First-principles data

FeRuV (P-3m1) was studied in r²SCAN, where its resistivity times mean free path along worst axis equals 13.1 ×10⁻¹⁶ Ω m² and its spin polarisation of current equals 24 %. Within r²SCAN, AlIrSc4Zn2 (R-3m) is found to have a resistivity times mean free path along worst axis of 21.2 ×10⁻¹⁶ Ω m².